At the r2SCAN+rVV10 level, UMgTl2Se4 (P2/m) shows an absolute local spin moment on U including SOC of 1.87 Bohr magnetons.
According to r2SCAN+rVV10, CuFr2BrCl3 (I4mm) has an absolute local spin moment on Cu including SOC of 0.57 Bohr magnetons and a net μ_spin (SOC) of 0.99 μB per formula unit.
According to r2SCAN, Al2PtCoFe2Ti2 (P-4m2) has an absolute local spin moment on Co including SOC of 1.03 Bohr magnetons.
According to r2SCAN+rVV10, SnEuCs2Cl6 (Fm-3m) has an absolute local spin moment on Eu including SOC of 6.80 Bohr magnetons and a net μ_spin (SOC) of 6.98 μB per formula unit.